Computed values

Q: What does HSE06 hybrid DFT give for AgTa (space group #221) (on the lattice of TaRu)?
A: The theoretical band gap is 0.0 eV.

Q: What does rev-vdW-DF2 give for HfS2Se2Sn (space group #12)?
A: The energy of formation is -0.9 eV/atom.

Q: What does r2SCAN meta-GGA give for FeGaY (space group #129)?
A: The volume is 19 Å³/atom.

Task: estimate the r2SCAN meta-GGA result for ordered Sc2S0.5Se2.5 (space group #12) (+0.8% uniaxial strain along [100]).
Answer: longest distance from Sc to its first shell of neighbours 2.809 Å and mean transverse strain -0.203 %

Q: What does DFT-LDA give for CuAsN2 (space group I-42d) (remark: doubtful: it includes the strain energy of another functional's geometry)?
A: The energy of formation is 0.2 eV/atom.

Task: estimate the DFT-LDA result for Ag2MgSn (space group #123).
Answer: density of states within about 0.2 eV of the Fermi level 0.305 states/eV per atom, shear modulus (Hill average) 25.63 GPa, Young's modulus (Hill average) 70.24 GPa, elastic constant C11 127.8 GPa, elastic constant C12 55.61 GPa and elastic constant C13 81.85 GPa

Q: What does WC give for NSiY3 (space group #221)?
A: The density of states within about 0.2 eV of the Fermi level is 0.545 states/eV per atom.

Q: What does DFT-LDA give for Cs2I5Sc (space group #123) (+1.5% uniaxial strain along [001]) (remark: doubtful)?
A: The hole mass (harmonic mean over directions) is 0.919 m_e.